## α-cristobalite SiO$_2$(101) surface with 4.9 single silanol groups per nm², surface O atom (bonded to Si, and to Si of the adsorbate; 0.3 Å below the adsorbate-free surface's top heavy atom) beside the adsorbed product of the step O-Si(nPr)Cl2* + H → O-Si(nPr)Cl* + HCl (earlier: Si(nPr)Cl3 binds at O-H and loses Cl as HCl), coverage 0.61 × 10¹⁴ cm⁻²
r2SCAN ΔSCF on r2SCAN+rVV10 geometries results
remark: its lab check passed, but had no case like this; the product may have lower forms
BE(O 1s) relative to E$_{vac}$ of the surface prior to adsorption (single-line experimental calibration): 537.84 eV
E$_B$(O 1s) − E$_B$(substrate O 1s): -0.14 eV
O 1s BE shift from the substrate line (initial-state part only): 0.17 eV
O 1s final-state shift vs. the substrate line: -0.31 eV